Computed values

amorphous SiO2 with 4.1 OH/nm², reaction [CH3O3S]* + Ru(EtCp)2 → EtCp* + [CH3O3S]Ru(EtCp) (Ru(EtCp)2 = bis(ethylcyclopentadienyl)ruthenium) at a full inhibitor layer of methanesulfonic acid (bound by MeSO3H + OH* → CH3SO3* + H2O; 3.4 per nm²), surface cell area 1.45 nm² by ωB97M-V//r2SCAN+rVV10 (remark: not checked against measurements; from a constrained structure, not a true saddle; one patch of a glass that a learned potential made; the constraint may raise the top; the slab has a lower form) → saddle-point energy relative to the isolated reactants 2.87 eV, activation barrier from the adsorbed state 3.74 eV
bare ruthenium(0001), reaction [C6H15O3Si]* + Hf(MeCp)2Me(OMe) → Me* + [C6H15O3Si]Hf(MeCp)2(OMe)* (Hf(MeCp)2Me(OMe) = methoxo(methyl)bis(methylcyclopentadienyl)hafnium) at a full inhibitor layer of trimethoxy(propyl)silane (bound by Si(nPr)(OMe)3 → SiC6H15O3* + ½ H2; 1.9 per nm²), surface cell area 1.57 nm² by rev-vdW-DF2//r2SCAN+rVV10 (remark: not checked against measurements) → saddle-point energy relative to the isolated reactants 1.59 eV, activation barrier from the adsorbed state 2.27 eV, final-state energy with products adsorbed, relative to reactants at infinite separation 0.29 eV
Si40O40N18C10H14 model of amorphous SiOCN with 11 at.% hydrogen, reaction Si-N + HCl → Si-Cl + H-N of one molecule with one Si-N bond, mean value for 3 representative bonds by PBE0-D3(BJ) on r2SCAN+rVV10 geometries (remark: barely checked against measurements; the glass is a bond-switching model; probably about 0.2 eV too low, to judge by coupled cluster on molecules; many such bonds gave no path; at some sites the attacked bond doesn't fully break) → E_TS (vs. free gas + empty glass) 1.46 eV, activation energy relative to the molecule's lowest-energy state next to the bond 1.47 eV
amorphous phase of Nb2O5, reaction Nb-O + H2O → Nb-OH + H-O of one molecule with one Nb-O bond, lowest identified by screening such bonds by PBE0-D3(BJ) on r2SCAN+rVV10 geometries (remark: barely checked against measurements; a learned potential made the glass; probably about 0.2 eV too low, to judge by coupled cluster on molecules; the search is unsure in glasses with a metal; the molecule may have easier ways to react; the attacked bond doesn't fully break) → E_TS (vs. free gas + empty glass) -0.23 eV
amorphous Si3N4 with 4.3×10¹⁴ cm⁻² NH2 and 4.3×10¹⁴ cm⁻² NH, reaction Ru(dmbd)(CO)3 → RuC9H10O3(NH2)* (in which the surface's Si-N bond parts, with what it took from the surface in brackets; Ru(dmbd)(CO)3 = tricarbonyl(2,3-dimethylbutadiene)ruthenium) at a full inhibitor layer of acetic acid (bound by AcOH + NH2* → C2H3O2* + NH3; 4.3 per nm²), less one molecule per cell,, surface cell area 1.16 nm² by HSE06-D3(BJ)//r2SCAN+rVV10 (remark: not checked against measurements; an unconfirmed saddle; its edge-sharing tetrahedra may be unusually reactive; one patch of a glass that a learned potential made; the slab has a lower form) → saddle-point energy relative to the isolated reactants 0.86 eV, activation barrier from the adsorbed state 1.68 eV, increase in TS energy caused by the inhibitor, relative to the uninhibited surface, each at its best site -0.05 eV
bare copper(111), reaction [C6H3N3]H* + RuO4 → [C6H3N3]ORuO2(OH)* at a full inhibitor layer of benzotriazole (bound by benzotriazole → C6H4N3* + ½ H2; 4.7 per nm²), surface cell area 1.48 nm² by r2SCAN+rVV10 (remark: not checked against measurements; from a constrained structure, not a true saddle) → saddle-point energy relative to the isolated reactants 0.08 eV
amorphous TiO2 with 4.1 OH per nm², reaction O-H* + Hf(NMe2)4 → O-Hf(NMe2)3* + HNMe2 (Hf(NMe2)4 = tetrakis(dimethylamido)hafnium) at a full inhibitor layer of ethanol (bound by EtOH + OH* → C2H5O* + H2O; 4.1 per nm²), less one molecule per cell,, 1.46 nm² cell by r2SCAN+rVV10 (remark: not checked against measurements; one patch of a glass that a learned potential made) → saddle-point energy relative to the isolated reactants -0.59 eV, activation barrier from the adsorbed state 1.19 eV, increase in TS energy caused by the inhibitor, relative to the uninhibited surface, each at its best site 1.60 eV, final-state energy with products adsorbed, relative to reactants at infinite separation -2.37 eV, reaction energy from the separated reactants to the separated products -1.54 eV
amorphous MgSiO3, reaction Si-O + NH3 → Si-NH2 + H-O of one molecule with one Si-O bond, at one 1.63 Å bond picked as typical, with the attacked Si bonded to 4 O, and the leaving O to 2 Si at an angle of 125° to the bond by r2SCAN on r2SCAN+rVV10 geometries (remark: barely checked against measurements; a learned potential made the glass; other bonds change too; probably about 0.2 eV too low, to judge by coupled cluster on molecules; the search is unsure in glasses with a metal) → E_TS (vs. free gas + empty glass) 3.03 eV
hydrogenated amorphous silicon carbon nitride (SiCN:H) with 21 at.% H (model composition Si46N32C26H28), reaction Si-H + NH3 → Si-NH2 + H2 of one molecule with one Si-H bond, one representative site: d(Si–H) = 1.48 Å, attacked Si neighbors 1 H + 1 N + 2 C, leaving H neighbors 1 Si by rev-vdW-DF2 on r2SCAN+rVV10 geometries (remark: barely checked against measurements; the glass is a bond-switching model; this glass's gap and easiest reactions may be those of defects; probably about 0.2 eV too low, to judge by coupled cluster on molecules) → E_TS (vs. free gas + empty glass) 1.91 eV, activation energy relative to the molecule's lowest-energy state next to the bond 2.25 eV
clean (100)-oriented TiN surface, reaction Ru(tmm)(CO)3 → Ru(tmm)(CO)2* + CO* (Ru(tmm)(CO)3 = tricarbonyl(trimethylenemethane)ruthenium) at a full inhibitor layer of acetylacetone (enol) (bound by Hacac → C5H7O2* + ½ H2; 3.4 per nm²), surface cell area 1.78 nm² by rev-vdW-DF2//r2SCAN+rVV10 (remark: not checked against measurements; from a constrained structure, not a true saddle) → saddle-point energy relative to the isolated reactants 3.18 eV, increase in TS energy caused by the inhibitor, relative to the uninhibited surface, each at its best site 3.48 eV
amorphous Al2O3 with 7.2 OH per nm², reaction O-H* + MoCl5 → O-MoCl4* + HCl at a full inhibitor layer of CF3C2H4SH (bound by CF3C2H4SH + OH* → C3H4SF3* + H2O; 2.7 per nm²), less one molecule per cell,, 1.11 nm² cell by optB88-vdW//r2SCAN+rVV10 (remark: not checked against measurements; an unconfirmed saddle; one patch of a glass that a learned potential made; the slab has a lower form) → saddle-point energy relative to the isolated reactants -0.48 eV, activation barrier from the adsorbed state 1.56 eV, increase in TS energy caused by the inhibitor, relative to the uninhibited surface, each at its best site 0.75 eV
bare W(110), reaction Ru(EtCp)2 → Ru(EtCp)* + EtCp* (Ru(EtCp)2 = bis(ethylcyclopentadienyl)ruthenium) at a full inhibitor layer of bis(dimethylamino)dimethylsilane (bound by SiMe2(NMe2)2 → SiC4H12N* + C2H6N*; 1.3 per nm²), 1.48 nm² cell by r2SCAN+rVV10 (remark: not checked against measurements; from a constrained structure, not a true saddle; the inhibitors move aside, over an unknown barrier) → saddle-point energy relative to the isolated reactants 1.89 eV, activation barrier from the adsorbed state 2.65 eV, increase in TS energy caused by the inhibitor, relative to the uninhibited surface, each at its best site 5.30 eV
hydrogenated amorphous silicon carbide (SiC:H) with 42% H (modelled as Si40C44H60), reaction Si-C + H2 → Si-H + H-C of one molecule with one Si-C bond, lowest found in a search over such bonds by rev-vdW-DF2 on r2SCAN+rVV10 geometries (remark: barely checked against measurements; the glass is a bond-switching model; probably about 0.2 eV too low, to judge by coupled cluster on molecules) → E_TS (vs. free gas + empty glass) 2.00 eV
m-ZrO2(-111) hydroxylated with 4.5 bridging OH nm⁻², reaction O-H* + Ru(EtCp)2 → O-Ru(EtCp)* + EtCpH (Ru(EtCp)2 = bis(ethylcyclopentadienyl)ruthenium) at a full inhibitor layer of 3-hexyne (bound by hexyne + H* → C6H11*; 3.0 per nm²), less one molecule per cell,, surface cell area 1.33 nm² by rev-vdW-DF2//r2SCAN+rVV10 (remark: not checked against measurements; the reference layer relaxed to a lower form) → saddle-point energy relative to the isolated reactants 1.39 eV, activation barrier from the adsorbed state 2.02 eV, increase in TS energy caused by the inhibitor, relative to the uninhibited surface, each at its best site 0.51 eV, final-state energy with products adsorbed, relative to reactants at infinite separation 1.28 eV, reaction energy from the separated reactants to the separated products 2.31 eV
amorphous phase of CaMgSi2O6, reaction Mg-O + H2O → Mg-OH + H-O of one molecule with one Mg-O bond, at one 1.97 Å bond picked as typical, with the attacked Mg bonded to 6 O, and the leaving O to 1 Si, 1 Mg and 1 Ca at angles of 101° and 129° to the bond by PBE0-D3(BJ) on r2SCAN+rVV10 geometries (remark: barely checked against measurements; a learned potential made the glass; other bonds change too; probably about 0.2 eV too low, to judge by coupled cluster on molecules; the search is unsure in glasses with a metal; the attacked bond doesn't fully break) → E_TS (vs. free gas + empty glass) 0.36 eV
amorphous HfO2 with 6.7 OH/nm², reaction [C5H7O2]* + HfCp(NMe2)3 → NMe2* + [C5H7O2]Hf(C5H5)(NMe2)2* (HfCp(NMe2)3 = (cyclopentadienyl)tris(dimethylamido)hafnium) at a full inhibitor layer of acetylacetone (enol) (bound by Hacac + OH* → C5H7O2* + H2O; 3.3 per nm²), surface cell area 1.19 nm² by HSE06-D3(BJ)//r2SCAN+rVV10 (remark: not checked against measurements; a higher saddle may lie on the way; from a constrained structure, not a true saddle; one patch of a glass that a learned potential made) → saddle-point energy relative to the isolated reactants 1.57 eV, activation barrier from the adsorbed state 2.34 eV